DFT results

interstitial H near the interface of nitrided SiO2 on the polar faces of 4H-SiC (4.7 Å into the 4H-SiC from interface 2, the C face, (000-1), of 4H-SiC against nitrided SiO2, bonded to 1 C at charge +1, bonded to 4 Si at charge -1) was studied in hybrid DFT (HSE06) (remark: one site in one model; a metastable level; its depth differs with its charge; this method missed its lab check; includes rebonding), where its vertical level above valence band of 4H-SiC (charge 0 to -1) equals 2.00 eV, its relaxation energy after the vertical transition (charge 0 to -1) equals 0.72 eV, its vertical level above valence band of 4H-SiC (charge -1 to 0) equals 0.61 eV, its relaxation energy after the vertical transition (charge -1 to 0) equals 0.68 eV and its mass-weighted displacement ΔQ between the charge states (0/-1) equals 4.1 amu^½ Å.